Computed values

Within r²SCAN + spin-orbit coupling, Co₂Ni₅Pt₂ in #12 is found to have an orbital moments (spins along [−0.18 0 1], Co) of 0.063 μB, an orbital moments (spins along [−0.18 0 1], Pt) of 0.077 μB, an orbital moments (spins along b, Co) of 0.082 μB and an orbital moments (spins along b, Pt) of 0.080 μB.

Within r²SCAN, KNa₃Np₂S₆ in #12 is found to have an electron density of states mass of 19 m_e, an effective density of conduction states at 300 K of 2e+21 per cm³, a distance to the next conduction band of its spin of 0.08 eV, a hole mass of 4.4 m_e, a hole density of states mass of 6.6 m_e and an effective density of valence states at 300 K of 4.2e+20 per cm³.

Y₂ScVO₆ in #146 was studied in r²SCAN+U, where its electron density of states mass equals 8.8 m_e, its effective density of conduction states at 300 K equals 6.6e+20 per cm³, its distance to the next conduction band of its spin equals 0.95 eV, its hole mass equals 30 m_e, its hole density of states mass equals 22 m_e and its effective density of valence states at 300 K equals 2.5e+21 per cm³.

Sc3As2P in P-3m1 was studied in r²SCAN, where its volume equals 20 Å³/atom.